Relaxed structures from a DFT study of a Si vacancy near the interface of SiO2 on 4H-SiC(1-100)

They can include metastable forms and reference structures, such as a clean host or a free molecule. Learned potentials proposed many of the starting structures, and made any amorphous part.

A periodic cell (C80H4O69Si111, charge +2), relaxed in r2SCAN:
264
Lattice="12.3112 0 0 0 10.0772 0 -0.1149 0.7693 25.09" pbc="T T T"
C 3.973 5.587 0.028
C 4.467 7.02 0.143
H 3.043 10.042 0.13
Si 7.607 5.046 0.23
C 7.697 6.99 0.227
C 1.441 7.223 0.225
Si 10.744 5.142 0.342
Si 1.389 5.361 0.288
C 10.706 7.03 0.369
Si 6.213 2.641 1.113
Si 0.013 2.663 1.137
Si 3.108 2.863 1.051
C 9.166 4.505 1.141
C 3.145 4.843 1.054
Si 6.109 7.679 1.061
Si 2.989 7.797 1.149
C 6.155 9.588 1.142
Si 9.231 2.66 1.223
C 12.303 4.551 1.189
Si 9.184 7.73 1.206
Si 12.242 7.791 1.181
C 9.193 9.625 1.162
C 3.061 9.658 1.158
C 12.243 9.667 1.172
Si 1.517 0.231 2.016
Si 4.612 0.216 1.994
C 1.599 2.147 1.971
C 4.611 2.173 1.957
Si 7.673 0.137 2.08
Si 10.733 0.182 2.087
C 7.682 2.046 2.075
C 10.782 2.076 2.06
Si 9.214 5.211 2.923
Si 3.08 5.325 2.905
C 6.148 7.1 2.86
C 12.287 7.124 2.933
C 3.049 7.191 2.918
Si 12.295 5.226 2.954
C 9.213 7.102 2.952
Si 6.164 5.26 3.052
Si 1.549 2.735 3.788
Si 4.598 2.717 3.789
Si 7.679 2.682 3.841
Si 10.768 2.708 3.829
C 1.557 4.627 3.789
C 4.601 4.611 3.764
C 7.684 4.577 3.813
C 10.751 4.597 3.814
Si 7.691 7.741 3.829
Si 10.755 7.744 3.845
Si 1.503 7.783 3.831
Si 4.593 7.785 3.794
C 7.677 9.62 3.841
C 10.747 9.63 3.842
C 1.513 9.67 3.795
C 4.609 9.671 3.779
Si -0.017 0.205 4.716
Si 3.057 0.206 4.694
Si 6.136 0.195 4.711
Si 9.221 0.184 4.738
C 0.004 2.103 4.684
C 3.07 2.102 4.673
C 6.129 2.09 4.681
C 9.226 2.082 4.71
Si 1.527 5.249 5.598
Si 7.682 5.235 5.624
Si 10.754 5.237 5.602
Si 4.6 5.251 5.599
C 1.518 7.143 5.596
C 4.604 7.143 5.562
C 7.675 7.121 5.59
C 10.755 7.126 5.606
Si -0.014 2.721 6.477
Si 3.058 2.717 6.468
Si 6.136 2.711 6.467
Si 9.226 2.71 6.498
C -0.019 4.61 6.476
C 3.065 4.61 6.474
C 6.129 4.602 6.456
C 9.224 4.6 6.482
Si -0.024 7.758 6.508
Si 3.06 7.762 6.487
Si 6.142 7.76 6.482
Si 9.221 7.754 6.502
C -0.019 9.646 6.484
C 3.057 9.649 6.464
C 6.139 9.644 6.472
C 9.222 9.64 6.498
C 1.513 2.094 7.346
C 4.598 2.09 7.32
C 7.676 2.09 7.347
C 10.769 2.1 7.385
Si 1.516 10.277 7.377
Si 4.596 10.272 7.359
Si 7.682 10.273 7.378
Si 10.764 10.278 7.4
Si 6.128 5.236 8.246
C 6.149 7.127 8.239
Si -0.035 5.239 8.281
Si 3.062 5.237 8.286
Si 9.22 5.239 8.276
C -0.03 7.131 8.282
C 3.067 7.131 8.261
C 9.218 7.13 8.266
Si 1.498 2.709 9.132
Si 4.6 2.715 9.087
Si 7.672 2.717 9.13
C 1.5 4.599 9.143
C 7.663 4.604 9.094
Si 4.627 7.744 9.148
C 1.509 9.642 9.15
C 4.602 9.627 9.117
C 7.687 9.643 9.142
Si 10.764 2.723 9.19
C 4.613 4.604 9.162
C 10.741 4.615 9.204
Si 1.519 7.755 9.16
Si 7.682 7.759 9.159
Si 10.739 7.759 9.192
C 10.765 9.648 9.172
C 3.061 2.058 9.912
C 6.117 2.08 9.957
C 9.207 2.09 10.017
Si 3.066 10.237 10.016
Si 6.135 10.274 10.001
C -0.005 2.108 10.105
Si -0.016 10.281 10.092
Si 9.225 10.283 10.054
Si 1.489 5.245 10.926
Si 7.651 5.244 10.852
C 1.523 7.136 10.931
C 4.668 7.122 10.926
C 7.685 7.142 10.934
Si 4.652 5.229 10.991
Si 10.727 5.267 11.025
C 10.717 7.159 10.992
Si 3.042 2.707 11.619
Si 6.071 2.684 11.721
C 3.038 4.595 11.746
Si 9.216 2.693 11.8
C 9.127 4.569 11.773
Si 3.114 7.706 11.781
Si -0.026 7.772 11.818
Si 6.177 7.809 11.834
C 3.078 9.576 11.794
C 6.142 9.683 11.762
C 9.226 9.702 11.839
Si -0.009 2.763 11.935
C 6.211 4.557 11.856
C -0.04 4.657 11.931
Si 9.179 7.825 11.882
C -0.016 9.634 11.885
C 4.52 2.096 12.594
C 7.61 2.121 12.632
C 1.616 2.055 12.65
C 10.74 2.095 12.719
Si 1.572 10.227 12.698
Si 4.596 10.283 12.659
Si 7.652 10.333 12.681
Si 10.765 10.299 12.803
O 8.702 4.953 13.143
O 3.286 6.93 13.23
O 12.237 7.109 13.317
Si 7.16 4.456 13.53
Si 2.991 5.34 13.462
O 6.382 7.494 13.457
O 8.973 7.565 13.509
Si 0.077 5.512 13.63
H 10.671 2.49 13.743
O 2.124 2.531 13.948
O 7.314 2.841 13.883
Si 3.769 2.776 14.134
H 4.632 9.82 14.061
O 1.562 5.252 14.2
O 1.723 9.715 14.224
O 7.609 9.718 14.192
O 4.008 4.404 14.329
Si 7.652 8.088 14.341
O 10.817 9.833 14.373
O 11.371 5.088 14.81
O 6.648 5.128 14.869
O 4.196 2.066 15.493
O 2.782 7.731 15.736
Si 1.749 8.99 15.669
O 7.637 7.801 15.932
Si 11.174 9.405 15.903
O 0.223 8.513 15.96
Si 11.321 4.676 16.377
Si 6.102 5.151 16.39
O 11.01 3.088 16.47
O 5.059 6.393 16.466
O 9.938 8.666 16.607
O 11.499 0.602 16.827
Si 3.97 7.51 16.83
O 2.269 10.083 16.762
Si 4.199 2.824 16.926
O 5.491 3.766 16.961
O 2.962 3.855 17.098
O 0.446 4.928 17.127
O 10.117 5.436 17.125
O 4.612 9.005 17.11
Si 8.489 8.338 17.242
O 7.411 5.264 17.283
Si 11.696 2.026 17.48
O 0.938 2.416 17.707
Si 3.579 10.136 17.728
Si 1.529 3.921 17.815
O 4.167 1.558 17.944
Si 8.783 5.527 18.036
O 7.748 9.623 17.965
O 3.217 7.086 18.214
O 8.659 7.14 18.362
O 11.056 2.141 18.959
O 8.85 4.372 19.202
O 3.181 9.579 19.206
O 1.783 4.336 19.364
Si 3.303 7.995 19.549
Si 7.979 10.188 19.495
O 9.555 9.798 19.639
O 7.856 1.766 19.806
O 4.776 7.719 20.164
Si 8.533 3.224 20.332
O 11.652 8.167 20.353
O 2.053 7.6 20.482
O 6.984 9.271 20.473
Si 11.273 2.159 20.559
Si 1.167 4.361 20.842
Si 10.623 9.372 20.76
Si 6.089 8.015 21.043
O 9.891 2.792 21.117
O 0.207 3.076 21.066
O 0.333 5.741 21.055
Si 0.569 7.348 21.051
O 11.484 10.713 21.101
O 6.904 6.618 21.266
O 7.731 4.108 21.49
O 2.447 4.281 21.923
O 9.605 8.908 21.941
Si 7.731 5.571 22.197
O 9.171 6.337 22.447
O 5.481 8.269 22.531
O 0.572 7.888 22.578
Si 9.313 7.837 23.075
O 2.904 8.932 23.097
Si 2.646 4.609 23.47
Si 1.364 8.809 23.61
Si 4.438 8.852 23.568
O 0.776 10.335 23.662
O 7.651 0.836 23.839
O 7.194 5.385 23.77
O 4.947 10.404 23.764
O 10.498 0.872 23.876
O 1.322 5.415 23.917
O 3.855 5.82 23.902
O 7.924 8.139 23.944
H 10.711 5.474 24.032
O 10.587 8.127 24.049
Si 6.178 1.042 24.531
Si 11.985 1.061 24.538
O 2.982 3.38 24.489
Si 9.069 1.179 24.579
O -0.071 2.68 24.741
O 5.993 2.669 24.737
O 9.063 2.801 24.809

A periodic cell (C80H4O69Si111, charge +4), relaxed in r2SCAN:
264
Lattice="12.3112 0 0 0 10.0772 0 -0.1149 0.7693 25.09" pbc="T T T"
Si 7.511 5.162 0.105
C 7.711 7.075 0.129
H 3.009 10.017 0.163
Si 10.729 5.136 0.311
Si 1.534 5.278 0.303
C 10.727 7.029 0.338
C 1.519 7.162 0.262
C 4.463 4.666 0.386
Si 6.117 7.854 0.939
C 5.852 4.588 1.007
Si 12.28 2.648 1.135
Si 6.073 2.664 1.145
C 0.014 4.537 1.144
C 9.082 4.556 1.085
C 6.156 9.713 1.113
C 9.179 9.661 1.145
Si 3.014 2.671 1.155
Si 9.168 2.712 1.189
C 3.186 4.63 1.163
Si 2.938 7.827 1.225
Si 9.182 7.766 1.165
Si 12.253 7.758 1.188
C 12.231 9.633 1.179
C 3.042 9.652 1.198
Si 4.601 0.204 2.03
C 1.502 2.083 2.043
C 4.545 2.08 2.024
C 10.726 2.092 2.045
Si 1.465 0.192 2.054
Si 7.66 0.206 2.063
Si 10.707 0.191 2.072
C 7.619 2.111 2.05
C 6.09 7.136 2.762
Si 6.045 5.236 2.857
Si 9.147 5.223 2.876
Si 12.27 5.201 2.926
C 3.049 7.121 2.921
C 9.182 7.118 2.913
C 12.267 7.101 2.936
Si 3.07 5.228 2.96
Si 1.496 2.707 3.826
Si 4.56 2.706 3.82
Si 7.633 2.722 3.816
Si 10.723 2.711 3.812
C 1.509 4.596 3.81
C 4.576 4.599 3.831
C 7.603 4.612 3.759
C 10.704 4.598 3.781
Si 1.476 7.75 3.833
Si 10.719 7.74 3.819
Si 4.596 7.762 3.781
Si 7.637 7.752 3.761
C 1.487 9.633 3.821
C 4.583 9.641 3.799
C 7.648 9.637 3.816
C 10.719 9.629 3.833
Si 3.035 0.187 4.702
Si 6.115 0.194 4.703
Si 9.185 0.192 4.715
Si 12.257 0.189 4.716
C 3.028 2.082 4.702
C 6.102 2.086 4.69
C 9.181 2.091 4.697
C 12.261 2.087 4.7
C 7.638 7.131 5.548
Si 1.495 5.23 5.603
Si 4.574 5.235 5.599
Si 7.632 5.24 5.558
Si 10.716 5.233 5.568
C 1.499 7.122 5.603
C 4.586 7.129 5.562
C 10.726 7.122 5.59
Si 3.025 2.71 6.474
Si 6.111 2.714 6.46
Si 9.191 2.714 6.474
Si 12.259 2.711 6.473
C 3.034 4.601 6.494
C 6.109 4.601 6.465
C 9.182 4.604 6.457
C 12.249 4.6 6.476
Si 3.046 7.75 6.481
Si 12.257 7.748 6.492
Si 6.119 7.757 6.463
Si 9.184 7.753 6.464
C 3.035 9.636 6.478
C 6.119 9.643 6.474
C 9.194 9.64 6.488
C 12.265 9.634 6.49
C 4.574 2.087 7.33
C 1.478 2.084 7.356
C 7.653 2.09 7.35
C 10.732 2.091 7.386
Si 1.49 10.266 7.375
Si 4.577 10.27 7.356
Si 7.659 10.274 7.366
Si 10.733 10.267 7.387
Si 6.109 5.24 8.23
Si 9.189 5.242 8.238
C 6.133 7.13 8.236
C 9.191 7.13 8.247
Si 3.037 5.234 8.28
Si 12.253 5.235 8.262
C 3.051 7.126 8.268
C 12.259 7.121 8.277
Si 1.474 2.704 9.122
Si 4.574 2.72 9.079
Si 7.651 2.721 9.111
C 7.647 4.605 9.101
Si 4.611 7.746 9.144
Si 7.663 7.762 9.143
C 4.59 9.63 9.126
C 7.672 9.649 9.145
Si 10.753 2.715 9.163
C 1.469 4.592 9.15
C 4.596 4.607 9.169
C 10.707 4.601 9.203
Si 1.499 7.749 9.154
Si 10.713 7.749 9.171
C 1.492 9.635 9.156
C 10.746 9.637 9.172
C 3.037 2.057 9.925
C 6.102 2.086 9.96
C 9.187 2.082 10.021
Si 3.048 10.238 10.018
Si 6.123 10.279 10.003
C -0.029 2.095 10.114
Si -0.031 10.264 10.093
Si 9.216 10.267 10.051
Si 7.623 5.264 10.834
Si 1.47 5.245 10.918
C 1.505 7.13 10.933
C 4.658 7.137 10.934
C 7.67 7.149 10.932
Si 4.619 5.247 10.981
Si 10.734 5.253 10.996
C 10.694 7.136 10.983
Si 3.023 2.723 11.619
Si 6.03 2.711 11.691
Si 9.262 2.673 11.758
C 3.018 4.604 11.753
C 9.066 4.554 11.82
Si 3.095 7.712 11.786
Si -0.042 7.752 11.824
C 3.072 9.585 11.796
C 6.139 9.707 11.779
C 9.226 9.692 11.846
Si -0.019 2.754 11.919
C 6.195 4.572 11.868
C 12.245 4.637 11.941
Si 6.17 7.816 11.85
Si 9.168 7.811 11.884
C -0.026 9.617 11.889
C 4.506 2.11 12.601
C 1.616 2.037 12.69
C 7.562 2.129 12.681
C 10.719 2.064 12.741
Si 1.559 10.198 12.726
Si 4.583 10.294 12.677
Si 7.676 10.307 12.71
Si 10.774 10.263 12.834
O 8.714 4.901 13.162
O 3.272 6.947 13.237
O 12.207 7.092 13.317
Si 7.115 4.511 13.53
Si 2.98 5.36 13.471
O 6.39 7.488 13.468
O 8.965 7.528 13.505
Si 0.06 5.501 13.652
H 10.649 2.48 13.757
O 7.406 2.86 13.846
O 2.113 2.511 13.965
H 4.623 9.84 14.081
Si 3.759 2.798 14.158
O 1.552 5.245 14.195
O 1.741 9.66 14.229
O 7.63 9.7 14.21
O 4.003 4.422 14.32
Si 7.664 8.066 14.373
O 10.838 9.812 14.391
O 11.379 5.059 14.829
O 6.638 5.112 14.889
O 4.239 2.095 15.492
Si 1.78 8.963 15.7
O 2.812 7.703 15.786
Si 11.208 9.395 15.938
O 7.663 7.79 15.954
O 0.25 8.494 15.976
Si 11.372 4.673 16.415
Si 6.144 5.157 16.444
O 11.053 3.088 16.499
O 5.115 6.402 16.495
O 9.961 8.659 16.612
O 2.307 10.092 16.744
O 11.546 0.605 16.828
Si 4.237 2.837 16.947
Si 4.019 7.514 16.875
O 5.539 3.765 16.986
O 3.005 3.872 17.094
O 10.181 5.474 17.127
O 4.646 9.02 17.111
O 0.501 4.926 17.152
O 7.494 5.245 17.263
Si 8.522 8.336 17.274
Si 11.754 2.023 17.502
O 1 2.413 17.705
Si 3.606 10.146 17.73
Si 1.584 3.919 17.849
O 4.199 1.564 17.942
Si 8.852 5.528 18.046
O 7.792 9.624 17.986
O 3.321 7.089 18.279
O 8.691 7.133 18.38
O 11.129 2.144 18.98
O 8.954 4.361 19.18
O 3.188 9.601 19.2
O 1.872 4.304 19.398
Si 8.076 10.203 19.509
Si 3.368 8.037 19.593
O 9.654 9.783 19.604
O 7.962 1.777 19.796
Si 8.63 3.23 20.327
O 4.828 7.848 20.253
O 11.738 8.131 20.393
O 2.136 7.619 20.526
O 7.079 9.329 20.517
Si 11.357 2.157 20.581
Si 10.72 9.368 20.739
Si 1.291 4.314 20.898
O 9.976 2.798 21.134
O 0.298 3.053 21.099
O 0.483 5.71 21.122
Si 0.663 7.323 21.093
Si 6.172 8.091 21.093
O 11.582 10.703 21.09
O 6.956 6.675 21.23
O 7.81 4.147 21.435
O 9.691 8.963 21.924
O 2.57 4.144 21.984
Si 7.806 5.617 22.124
O 9.244 6.388 22.376
O 0.691 7.876 22.615
O 5.602 8.346 22.623
Si 9.395 7.872 23.029
O 3.05 8.875 23.285
Si 2.773 4.423 23.546
Si 4.605 9.053 23.627
O 7.24 5.447 23.66
Si 1.459 8.778 23.666
O 0.845 10.296 23.715
O 4.97 10.634 23.666
O 7.655 0.925 23.826
O 10.521 0.862 23.874
O 1.578 5.451 23.894
O 8.025 8.247 23.887
H 10.695 5.462 24.003
O 10.667 8.118 24.024
O 4.229 5.234 24.172
Si 12.009 1.031 24.539
Si 6.198 1.2 24.509
Si 9.09 1.215 24.559
O 2.822 3.17 24.601
O 5.959 2.797 24.724
O -0.068 2.65 24.754
O 9.084 2.834 24.785

A periodic cell (C80H4O69Si111), relaxed in r2SCAN:
264
Lattice="12.3112 0 0 0 10.0772 0 -0.1149 0.7693 25.09" pbc="T T T"
Si 7.577 5.189 0.162
C 7.768 7.084 0.178
C 1.467 7.162 0.207
C 4.621 7.482 0.157
H 3.003 10.025 0.159
Si 10.69 5.138 0.348
Si 1.318 5.273 0.278
C 10.729 7.027 0.361
C 2.896 4.543 0.974
Si 6.172 7.776 1.048
Si 2.953 2.665 1.105
Si 6.065 2.708 1.131
C 9.118 4.548 1.136
Si 3.044 7.733 1.095
C 6.169 9.684 1.134
Si 12.244 2.638 1.164
Si 9.153 2.704 1.227
C 6.238 4.534 1.185
C 12.209 4.522 1.2
Si 12.265 7.749 1.172
Si 9.209 7.762 1.191
C 3.017 9.623 1.181
C 12.208 9.622 1.184
C 9.18 9.655 1.171
Si 1.463 0.162 2.039
Si 4.581 0.188 1.999
C 1.471 2.042 2.039
C 4.518 2.086 1.98
Si 7.659 0.196 2.085
Si 10.703 0.181 2.094
C 7.618 2.084 2.075
C 10.708 2.074 2.079
Si 3.099 5.233 2.797
C 6.161 7.126 2.847
Si 6.13 5.228 2.883
Si 9.171 5.212 2.92
Si 12.264 5.192 2.944
C 3.062 7.114 2.872
C 9.206 7.109 2.941
C 12.281 7.092 2.932
Si 1.503 2.693 3.8
Si 4.56 2.703 3.774
Si 7.644 2.71 3.831
Si 10.729 2.7 3.838
C 1.541 4.584 3.755
C 4.585 4.593 3.76
C 7.656 4.596 3.833
C 10.719 4.587 3.825
Si 1.518 7.721 3.8
Si 4.605 7.743 3.755
Si 7.666 7.738 3.808
Si 10.746 7.728 3.83
C 1.496 9.61 3.812
C 4.588 9.632 3.784
C 7.664 9.624 3.84
C 10.729 9.616 3.849
Si 3.043 0.174 4.682
Si 6.116 0.183 4.695
Si 9.198 0.181 4.731
Si 12.277 0.174 4.714
C 3.036 2.072 4.684
C 6.099 2.077 4.679
C 9.192 2.077 4.721
C 12.276 2.075 4.705
C 4.597 7.119 5.549
Si 1.524 5.216 5.566
Si 4.581 5.222 5.55
Si 7.664 5.226 5.597
Si 10.735 5.221 5.595
C 1.516 7.108 5.585
C 7.671 7.118 5.587
C 10.746 7.112 5.603
Si 6.116 2.702 6.448
Si 3.04 2.698 6.457
Si 9.205 2.704 6.493
Si 12.276 2.702 6.475
C -0.029 4.592 6.469
C 3.053 4.589 6.471
C 6.112 4.591 6.45
C 9.208 4.593 6.492
Si -0.027 7.734 6.489
Si 3.06 7.735 6.464
Si 6.131 7.742 6.46
Si 9.209 7.742 6.487
C -0.031 9.623 6.49
C 3.045 9.625 6.465
C 6.127 9.63 6.469
C 9.211 9.63 6.5
C 4.583 2.074 7.319
C 7.657 2.079 7.348
Si 4.586 10.256 7.345
C 1.496 2.076 7.351
C 10.751 2.086 7.393
Si 1.506 10.258 7.366
Si 7.667 10.262 7.365
Si 10.751 10.263 7.391
Si 6.119 5.223 8.222
C 6.144 7.116 8.233
Si 3.054 5.22 8.264
Si 9.212 5.228 8.264
Si 12.271 5.223 8.264
C -0.033 7.116 8.277
C 3.063 7.115 8.255
C 9.214 7.121 8.265
Si 1.489 2.696 9.122
Si 4.592 2.703 9.073
Si 7.661 2.708 9.117
C 1.493 4.586 9.142
C 7.654 4.596 9.09
Si 1.517 7.741 9.145
Si 4.623 7.731 9.132
Si 7.676 7.748 9.146
C 1.503 9.628 9.149
C 4.597 9.615 9.113
C 7.68 9.633 9.14
Si 10.754 2.713 9.182
C 4.607 4.593 9.156
C 10.737 4.605 9.203
Si 10.736 7.747 9.179
C 10.759 9.636 9.172
C 3.053 2.047 9.911
C 6.108 2.071 9.955
C 9.197 2.08 10.016
Si 3.062 10.227 10.002
Si 6.129 10.264 9.99
Si 9.219 10.273 10.044
C -0.012 2.098 10.107
Si -0.021 10.27 10.082
Si 7.65 5.237 10.837
Si 1.488 5.236 10.914
C 1.523 7.127 10.926
C 4.67 7.115 10.921
C 7.685 7.135 10.933
Si 4.651 5.221 10.971
Si 10.728 5.258 11.014
C 10.719 7.151 10.991
Si 3.04 2.701 11.61
Si 6.069 2.679 11.709
C 3.04 4.589 11.739
Si 9.213 2.688 11.788
C 6.211 4.552 11.85
C 9.127 4.563 11.763
Si 3.116 7.7 11.767
Si -0.024 7.765 11.809
Si 6.179 7.804 11.829
C 3.079 9.571 11.787
C 6.142 9.678 11.759
C 9.228 9.696 11.839
Si -0.01 2.756 11.928
C -0.04 4.652 11.934
Si 9.181 7.818 11.873
C -0.015 9.628 11.883
C 1.617 2.051 12.65
C 4.52 2.092 12.591
C 7.607 2.12 12.626
Si 4.595 10.278 12.649
C 10.737 2.092 12.714
Si 1.576 10.222 12.685
Si 7.653 10.332 12.669
Si 10.77 10.297 12.799
O 8.707 4.949 13.136
O 3.294 6.932 13.224
O 12.246 7.108 13.314
Si 3.005 5.34 13.445
Si 7.163 4.455 13.513
O 6.391 7.503 13.461
O 8.982 7.567 13.508
Si 0.096 5.512 13.627
H 10.666 2.488 13.738
O 7.314 2.842 13.879
O 2.129 2.525 13.951
Si 3.773 2.78 14.126
H 4.629 9.82 14.054
O 1.583 5.255 14.194
O 1.741 9.712 14.213
O 7.616 9.728 14.187
O 4.019 4.408 14.319
Si 7.665 8.098 14.337
O 10.848 9.854 14.381
O 11.431 5.105 14.847
O 6.663 5.142 14.851
O 4.209 2.095 15.497
O 2.824 7.746 15.74
Si 1.79 9.005 15.662
O 7.671 7.831 15.934
Si 11.217 9.438 15.911
O 0.263 8.539 15.973
Si 11.404 4.707 16.417
Si 6.156 5.171 16.381
O 11.086 3.12 16.502
O 5.114 6.414 16.473
O 9.98 8.698 16.61
O 2.322 10.115 16.732
O 11.553 0.635 16.836
Si 4.018 7.531 16.832
Si 4.245 2.854 16.928
O 5.548 3.784 16.95
O 3.024 3.894 17.143
O 10.196 5.491 17.131
O 4.658 9.03 17.093
O 0.515 4.946 17.204
O 7.489 5.274 17.241
Si 8.527 8.374 17.242
Si 11.772 2.053 17.507
O 1.019 2.432 17.732
Si 3.624 10.163 17.71
O 4.225 1.579 17.934
Si 1.605 3.939 17.897
Si 8.846 5.558 18.022
O 7.806 9.666 17.962
O 3.273 7.113 18.216
O 8.693 7.167 18.349
O 11.139 2.192 18.981
O 8.934 4.393 19.164
O 3.202 9.613 19.178
O 1.897 4.307 19.449
Si 3.36 8.037 19.549
Si 8.06 10.235 19.497
O 9.638 9.835 19.61
O 7.944 1.816 19.789
O 4.85 7.808 20.122
Si 8.61 3.277 20.328
O 11.732 8.2 20.324
O 2.12 7.63 20.474
O 7.054 9.345 20.469
Si 11.354 2.207 20.588
Si 10.71 9.411 20.74
Si 1.28 4.379 20.946
O 0.419 5.761 21.031
Si 0.636 7.368 21.049
O 11.571 0.673 21.081
O 9.962 2.843 21.119
O 0.283 3.107 21.116
Si 6.131 8.108 21.058
O 6.935 6.704 21.24
O 7.802 4.199 21.431
O 9.703 8.988 21.925
O 2.507 4.3 22.073
Si 7.801 5.666 22.155
O 9.241 6.443 22.343
O 5.486 8.407 22.505
O 0.625 7.899 22.561
Si 9.386 7.91 23.052
O 2.921 9.019 23.083
Si 1.401 8.805 23.628
Si 4.468 9.039 23.567
Si 2.539 4.492 23.698
O 7.288 5.48 23.693
O 0.747 10.31 23.681
O 4.957 10.609 23.655
O 7.637 0.92 23.84
O 10.47 0.865 23.878
O 1.136 5.297 23.91
O 8.007 8.265 23.888
H 10.638 5.483 24.032
O 10.658 8.129 24.038
Si 6.162 1.163 24.525
Si 11.956 1.031 24.56
Si 9.055 1.214 24.594
O 2.717 3.097 24.554
O 5.959 2.771 24.732
O 3.553 5.477 24.703
O 12.165 2.651 24.773
O 9.066 2.835 24.815
